DFT results

## InAl5N6 in P3m1, no. 156
DFT (LDA) results
remark: doubtful: it includes the strain energy of another functional's geometry
energy of formation: -1.38 eV per atom

## HfWO5 in Cc, no. 9
WC results
remark: doubtful: it includes the strain energy of another functional's geometry
energy of formation: -2.67 eV per atom

## KNiFeAs2 in I-4m2
DFT (PBEsol) results
remark: doubtful: it includes the strain energy of another functional's geometry
energy of formation: -0.37 eV per atom

## VSi4C5 in P3m1, no. 156
DFT (PBEsol) results
energy of formation: -0.12 eV per atom

## Sn5GeC4 in Imm2, no. 44
PBE+D3 results
remark: doubtful: it includes the strain energy of another functional's geometry
energy of formation: 0.79 eV per atom

## TiTaNbAl9 in Fmm2, no. 42
DFT (r2SCAN) results
remark: doubtful: it includes the strain energy of another functional's geometry
energy of formation: -0.43 eV per atom

## In2AlB3N6 in P-6, no. 174
rev-vdW-DF2 results
energy of formation: -0.49 eV per atom

## Bi2Os2O7 pyrochlore
DFT (r2SCAN) results
energy of formation: -1.14 eV per atom